We ran PBEsol+DMFT on LiVPtCd in No. 216 and found that its largest persistent d-electron local moment in the paramagnet is 0.735 μ_B and its largest instantaneous d-shell magnetic moment is 2.354 μ_B.
We ran PBEsol+DMFT on La2Ni2Au in Cmmm and found that its largest persistent d-electron local moment in the paramagnet is 0.083 μ_B, its largest instantaneous d-shell magnetic moment is 1.001 μ_B and its mass enhancement m*/m is 1.179.
When MgCu2O3 in Pmmn (-1% uniaxial strain along [100]) is calculated with PBEsol+DMFT, the largest persistent d-electron local moment in the paramagnet is 0.852 μ_B and the largest instantaneous d-shell magnetic moment is 0.937 μ_B.
When Ti2Cu3 in No. 129 (under biaxial strain of +2.4% in the (001) plane) is calculated with PBEsol+DMFT, the largest persistent d-electron local moment in the paramagnet is 0.358 μ_B, the largest instantaneous d-shell magnetic moment is 1.701 μ_B and the mass enhancement m*/m is 1.388.
When MnAl2TiO6 in No. 146 ((0001) biaxial strain, ε_∥ = +1%, ε_⊥ = 0) is calculated with PBEsol+DMFT (remark: not the ground state), the largest persistent d-electron local moment in the paramagnet is 4.828 μ_B and the largest instantaneous d-shell magnetic moment is 4.846 μ_B.
We ran PBEsol+DMFT on HfCoPdIn in No. 216 and found that its largest persistent d-electron local moment in the paramagnet is 0.742 μ_B, its largest instantaneous d-shell magnetic moment is 1.530 μ_B and its mass enhancement m*/m is 2.083.
We ran PBEsol+DMFT on AgNi2SbTe4 in No. 121 and found that its largest persistent d-electron local moment in the paramagnet is 0.187 μ_B, its largest instantaneous d-shell magnetic moment is 0.976 μ_B and its mass enhancement m*/m is 1.484.
We ran PBEsol+DMFT on RuPd3Ge2Si2 in No. 99 (under biaxial strain of +1.5% in the (001) plane) and found that its largest persistent d-electron local moment in the paramagnet is 0.376 μ_B, its largest instantaneous d-shell magnetic moment is 1.476 μ_B and its mass enhancement m*/m is 1.610.
When V2MoTe6 in C2/m is calculated with PBEsol+DMFT, the largest persistent d-electron local moment in the paramagnet is 0.291 μ_B, the largest instantaneous d-shell magnetic moment is 1.933 μ_B and the mass enhancement m*/m is 1.238.
When Co2PdSe4 in No. 2 (P-1-ordered) is calculated with PBEsol+DMFT, the largest persistent d-electron local moment in the paramagnet is 0.325 μ_B, the largest instantaneous d-shell magnetic moment is 1.473 μ_B and the mass enhancement m*/m is 1.330.
We ran PBEsol+DMFT on Ru5Ga3 in No. 65 and found that its largest persistent d-electron local moment in the paramagnet is 1.292 μ_B and its largest instantaneous d-shell magnetic moment is 1.926 μ_B.
We ran PBEsol+DMFT on HfZr2Ru4Ge2Si2 in Immm and found that its largest persistent d-electron local moment in the paramagnet is 0.086 μ_B, its largest instantaneous d-shell magnetic moment is 1.474 μ_B and its mass enhancement m*/m is 1.107.
When Rb2NbBr2I4 in C2/m (+1.5% uniaxial strain along [100]) is calculated with PBEsol+DMFT, the largest persistent d-electron local moment in the paramagnet is 0.976 μ_B and the largest instantaneous d-shell magnetic moment is 1.720 μ_B.
When Mn3Al2Si in No. 65 (in the unit cell of Mn3Al2Ge) is calculated with PBEsol+DMFT, the largest persistent d-electron local moment in the paramagnet is 2.148 μ_B and the largest instantaneous d-shell magnetic moment is 2.694 μ_B.
When VMn2Si in No. 123 ((001) biaxial strain, ε_∥ = +3%, ε_⊥ = 0) is calculated with PBEsol+DMFT, the largest persistent d-electron local moment in the paramagnet is 0.485 μ_B, the largest instantaneous d-shell magnetic moment is 1.947 μ_B and the mass enhancement m*/m is 1.579.
When Hf2VS2Se4 in No. 156 (in the unit cell of Hf2TaS2Se4) is calculated with PBEsol+DMFT, the largest persistent d-electron local moment in the paramagnet is 1.120 μ_B, the largest instantaneous d-shell magnetic moment is 2.006 μ_B and the mass enhancement m*/m is 2.039.